## interstitial fluorine impurity just beneath the (111) face of iridium, the most weakly bound atom of an adsorbed layer of 5.2 F atoms/nm² (3 per cell), with the others left on the surface, most stable site 2.15 to 4.3 Å deep
rev-vdW-DF2 results
remark: metastable, as a structure with a displaced host atom lies over 1 eV lower
wavenumber ν̃ of the lowest of three localised fluorine vibrations in a static lattice: 418 cm⁻¹
wavenumber ν̃ of the second highest of three localised fluorine vibrations in a static lattice: 436 cm⁻¹
ν_max(F) (highest of 3 modes, fixed host): 521 cm⁻¹

## an extra F atom in amorphous W2N, in one cell, at the most stable site, with nearby atoms W 2.22, W 2.26, N 2.42, N 2.47, N 2.52, W 2.58 Å away
r2SCAN meta-GGA results
remark: a most stable site has a host atom moved to another place, and a lower one may have been missed; a learned potential made the glass
wavenumber of the lowest of three localised fluorine modes in a rigid host: 190 cm⁻¹
frozen-host F vibrational frequency ν_2 (second of three in ascending order): 269 cm⁻¹
fluorine vibrational wavenumber in the fixed host (highest of three modes): 365 cm⁻¹

## subsurface interstitial F under the Si-terminated CoSi2(111) surface, the most weakly bound atom of an adsorbed layer of 10.1 F atoms/nm² (5 per cell), with the others left on the surface, most stable site 2.58 to 5.16 Å deep
rev-vdW-DF2 results
wavenumber ν̃ of the lowest of three localised fluorine vibrations in a static lattice: 201 cm⁻¹
wavenumber ν̃ of the second highest of three localised fluorine vibrations in a static lattice: 355 cm⁻¹
ν_max(F) (highest of 3 modes, fixed host): 431 cm⁻¹

## subsurface interstitial F under the Si-terminated C54-TiSi2(111) surface, axes a < b < c, 1.5 F atoms/nm², most stable site up to 2.15 Å deep
rev-vdW-DF2 results
remark: the clean surface is partly reconstructed
wavenumber ν̃ of the lowest of three localised fluorine vibrations in a static lattice: 210 cm⁻¹
wavenumber ν̃ of the second highest of three localised fluorine vibrations in a static lattice: 352 cm⁻¹
ν_max(F) (highest of 3 modes, fixed host): 462 cm⁻¹